{"compound": "MnAu2Sn6", "space_group": "Immm, orthorhombic", "system": "(110) surface, 11.1 Å thick layer", "method": "DFT (r2SCAN)", "surface energy [J/m2]": 0.5}
{"compound": "Rb2SnZn2Te4", "space_group": "P-1, triclinic", "system": "neutral missing tellurium atom (3-fold site), 27-atom host supercell", "method": "DFT (PBEsol)", "mean outward shift of the defect site's first shell of neighbours [Å]": -0.365, "largest shift of a host atom [Å]": 0.619}